DFT results

Calculations on a neutral H interstitial in LaNiO6At (P312) (27-atom cell, from the pure elements) with hybrid DFT (HSE06) (remark: doubtful: it includes the strain energy of another functional's geometry) yield an E_form of 2.43 eV.
Calculations on a neutral As-on-P antisite defect (next to 3 Al and 1 In) in In5Al3P3As5 (#6) (32-atom host supercell, chemical potentials taken from the elemental phases) with r2SCAN+D3(BJ)-ATM yield an E_form of 0.06 eV.
Calculations on a neutral Ga vacancy (site 4 of 6) in Ga6Al2N3As5 (P1) (32-atom cell, from the pure elements) with hybrid DFT (HSE06) (remark: doubtful: it includes the strain energy of another functional's geometry) yield an E_form of 2.16 eV.
Calculations on a neutral Te-on-Zn antisite defect (site 2 of 3) in Hg2Zn5Te7 (#119) (28-atom host supercell, chemical potentials taken from the elemental phases) with DFT (r2SCAN) yield an E_form of 2.73 eV.
With hybrid DFT (HSE06), we obtain for a neutral Ga vacancy (5-fold site) in BaPt2Ga2 (P4/nmm) (30-atom cell, from the pure elements) (remark: doubtful: it includes the strain energy of another functional's geometry) an E_form of 1.64 eV.
With MACE-MPA-0 (machine-learned potential), we obtain for a neutral Ge-on-Ni antisite in SrNi2Ge (P63/mmc) (32-atom cell, from the pure elements) an E_form of 0.05 eV.
With hybrid DFT (HSE06), we obtain for a neutral Y self-interstitial in Y5Ni2As (#69) (32-atom host supercell, chemical potentials taken from the elemental phases) (remark: doubtful: it includes the strain energy of another functional's geometry) an E_form of 3.61 eV.
With DFT (r2SCAN), we obtain for a neutral Ag vacancy (site 1 of 2) in Ag2CdGeTe4 (I-4) (32-atom cell, from the pure elements) an E_form of 0.66 eV.
With r2SCAN+D4, we obtain for a neutral In-site vacancy (site 2 of 3) in In2GaN3 (#115) (48-atom host supercell, chemical potentials taken from the elemental phases) an E_form of 6.30 eV.
Calculations on a neutral Si-site vacancy in YIrSi (#62) (24-atom host supercell, chemical potentials taken from the elemental phases) with hybrid DFT (HSE06) (remark: doubtful: it includes the strain energy of another functional's geometry) yield an E_form of 3.11 eV.
Calculations on a neutral Bi vacancy in Ca2AgBiSe4 (P2/m) (32-atom cell, from the pure elements) with SCAN+rVV10 (remark: doubtful: it includes the strain energy of another functional's geometry) yield an E_form of 2.88 eV.
With DFT (PBEsol), we obtain for a neutral Pd-site vacancy (12-fold site) in VPd5As (#123) (28-atom host supercell, chemical potentials taken from the elemental phases) an E_form of 1.99 eV.
Calculations on a neutral F-site vacancy (2-fold site) in CsSrF3 (#127) (30-atom host supercell, chemical potentials taken from the elemental phases) with DFT (PBEsol) yield an E_form of 6.21 eV.
With PET-OMat-S (machine-learned potential), we obtain for a neutral Te self-interstitial in Y8Te (#189) (Y-rich case, periodic cell with 27 atoms) an E_form of 1.80 eV.
With PET-OMat-S (machine-learned potential), we obtain for a neutral Ag-on-Cu antisite defect (8-fold site) in AgCu2Al (#99) (32-atom host supercell, chemical potentials taken from the elemental phases) an E_form of 0.47 eV.
With DFT (PBEsol), we obtain for a neutral Pd-on-P antisite defect in YPd4P2 (#136) (28-atom host supercell, chemical potentials taken from the elemental phases) an E_form of 1.97 eV.